[HSE06] BaSrCa₂O₂Te₂ in P3m1, +3.6% isotropic strain within the (0001) plane: calculated smallest direct gap = 3.188 eV
[PBEsol] MoRu₇ in Cmm2: bulk resistivity at room temperature = 13.9 uOhm cm
[HSE06+D3(BJ)] VZr₂Se₂S₄ in C2/m (remark: doubtful: the cell isn't fully relaxed): V/N = 20.8 Å^3/atom
[PET-MAD-S 1.6 (machine-learned potential)] WVCSi in Pmm2: V/N = 12.5 Å^3/atom
[HSE06] K₂EuCdBiSb in I2₁2₁2₁ (remark: doubtful): calculated band gap = 0.73 eV
[HSE06] Zn₂CdO₃ in Cmc2₁: ΔH_mix relative to ZnO (P63mc) and CdO (P63mc) = 2.487 meV per atom
[PBEsol] Ca₂La₂Ru in P4/mmm: bulk modulus K = 38 GPa
[r2SCAN] MgMoN2 in P63/mmc (remark: without LO-TO splitting): maximum zone-center phonon frequency (no LO-TO splitting) = 794 cm^-1
[PBEsol] Mg2SeTe in I-42d: V/N = 29.5 Å^3/atom
[PBEsol] TaVGe₂Si₂ in Amm2: bulk resistivity at room temperature = 11.6 uOhm cm
[HSE06] Cs2LiBiCl6 in Fm-3m: calculated smallest direct gap = 4.886 eV
[LDA] NiAs-type CrTe (remark: without LO-TO splitting): maximum zone-center phonon frequency (no LO-TO splitting) = 224 cm^-1
[PET-OMat-S (machine-learned potential)] Ag4Zn2Ga in Cmmm (remark: without LO-TO splitting): maximum zone-center phonon frequency (no LO-TO splitting) = 188 cm^-1
[DD-r²SCANH] CuAu-ordered Ga₀.₅Al₀.₅N, shear strain of +3.38% between the [100] and [001] directions: calculated smallest direct gap = 4.700 eV
[MS2] NbZrMo4 in F-43m: N(E) within ~0.2 eV of E_F = 0.664 states/eV per atom
[r2SCAN] BaCuAl₂ in R3̄m: density ρ = 4.268 g/cc, average nearest-neighbour interatomic distance = 2.790 Å, lattice parameter a = 4.275 Å, c-axis length = 18.80 Å, mean distance d_avg of the 6 nearest atoms from the Cu site = 2.529 Å